Calculated properties

compound	case	functional	remark	result
amorphous-phase InGaZnO₄	O atom (bonded to 2 In and 1 Ga; 3.86 Å from the defect) at an O vacancy holding two H (charge +2; as one H on metal and a hydroxyl; the missing O was bonded to 2 Ga and 1 Zn; nearest metals Ga at 1.8 Å, Ga at 1.9 Å, Zn at 2.5 Å, Zn at 3.9 Å and Ga at 3.9 Å)	HSE06 on r2SCAN geometries	such values missed their lab check; a learned potential made the glass	quadrupole coupling C_Q of ¹⁷O 5.68 MHz
amorphous In-Ga-Zn-O (In:Ga:Zn = 5:1:6)	O atom (bonded to 3 In and 1 Zn at 2.06 to 2.23 Å), melt-quench model no. 1, without defects	LAK on r2SCAN geometries	such values missed their lab check; a learned potential made the glass	quadrupole coupling C_Q of ¹⁷O 2.20 MHz
non-crystalline Ga-Zn oxide of metal composition Ga:Zn = 1:1	O atom (bonded to 2 Ga and 1 Zn; to 2 Ga and 2 Zn without the defect; 2.39 Å from the defect) at interstitial H (charge -1; as a hydroxyl; nearest metals Ga at 2.4 Å, Zn at 2.4 Å, Zn at 2.7 Å, Zn at 3.1 Å and Zn at 3.2 Å)	LAK on r2SCAN geometries	such values missed their lab check; a learned potential made the glass; metals trap two of the electrons, and in HSE06 such forms are almost never as stable as charge +1; includes a lasting rearrangement of the glass	quadrupole coupling C_Q of ¹⁷O -3.76 MHz
amorphous In-Ga-Zn-O (In:Ga:Zn = 1:2:1)	O atom (bonded to 2 In and 1 Ga at 1.83 to 2.11 Å), melt-quench model no. 1, without defects	r2SCAN with semicore states	such values missed their lab check; a learned potential made the glass	quadrupole coupling C_Q of ¹⁷O 6.31 MHz
amorphous In-Ga-Zn oxide (In:Ga:Zn = 3:2:1)	O atom (bonded to 2 In and 2 Ga; 3.64 Å from the defect) at an O vacancy (charge +2; the missing O was bonded to 2 In and 1 Ga; nearest metals In at 2.2 Å, Ga at 2.3 Å, In at 2.6 Å, In at 3.0 Å and Ga at 3.4 Å)	HSE06 on r2SCAN geometries	such values missed their lab check; a learned potential made the glass	quadrupole coupling C_Q of ¹⁷O 3.12 MHz
non-crystalline In-Ga oxide of metal composition In:Ga = 1:5	O atom (bonded to 3 Ga; 3.92 Å from the defect) at interstitial H (charge +1; as a hydroxyl; nearest metals Ga at 2.4 Å, Ga at 2.5 Å, In at 2.7 Å, Ga at 2.8 Å and Ga at 3.0 Å)	HSE06 on r2SCAN geometries	such values missed their lab check; a learned potential made the glass	quadrupole coupling C_Q of ¹⁷O 6.12 MHz
amorphous In-Ga-Zn-O (In:Ga:Zn = 2:1:1)	O atom (bonded to 2 In, 1 Ga and 1 Zn; 2.33 Å from the defect) at interstitial H (charge -1; as H on metal; nearest metals Zn at 1.5 Å, Ga at 2.1 Å, In at 2.6 Å, In at 3.2 Å and Ga at 3.5 Å)	r²SCAN	such values missed their lab check; a learned potential made the glass; usually not the lowest form at this charge	quadrupole coupling C_Q of ¹⁷O -2.36 MHz; field-gradient asymmetry η 0.36
non-crystalline In-Zn oxide of metal composition In:Zn = 1:1	O atom (of a hydroxyl; neighbours Zn at 2.17 Å (which has 5 O), In at 2.28 Å (6 O), In at 2.30 Å (6 O); H at 0.972 Å; 0.97 Å from the defect) at interstitial H (charge -1; as a hydroxyl; nearest metals In at 2.3 Å, In at 2.7 Å, Zn at 2.8 Å, In at 2.8 Å and Zn at 3.0 Å)	r²SCAN	such values missed their lab check; a learned potential made the glass; it may ionize in a larger cell; metals trap two of the electrons, and in HSE06 such forms are almost never as stable as charge +1; includes a lasting rearrangement of the glass	quadrupole coupling C_Q of ¹⁷O -6.53 MHz; field-gradient asymmetry η 0.47